monoclinic PbSn₆Si₃ (space group Cm), -3% axial strain in the [100] direction; r2SCAN; maximum first-shell Pb–neighbour separation r_max: 2.896 Å; average transverse strain: 0.660 %
alpha-PbO2 (space group Pbcn), +1% biaxial strain in the (100) plane; PBEsol; maximum first-shell Pb–neighbour separation r_max: 2.237 Å; ε_zz (z normal to the (100) plane): -1.163 %
orthorhombic Ti₂PbBaO₆ (space group Pmm2), (010)-plane biaxial strain: +1.6%; PBEsol; maximum first-shell Pb–neighbour separation r_max: 2.833 Å; ε_zz (z normal to the (010) plane): -1.034 %
orthorhombic Pb₂ZrTiO₆ (PZT 50/50) (space group Amm2), -2% axial strain in the [010] direction; PBE; maximum first-shell Pb–neighbour separation r_max: 3.006 Å; average transverse strain: 2.002 %